Simulation summary

r²SCAN run on Na5Pr4Ge4O16F in No. 82 finished: rms displacement at 298 K (O, c) = 0.102 Å, rms displacement at 298 K (O, perpendicular to c) = 0.102 Å, rms displacement at 298 K (F, c) = 0.144 Å, rms displacement at 298 K (F, perpendicular to c) = 0.099 Å
r²SCAN run on KZnP in P63/mmc finished: static dielectric constant = 10.3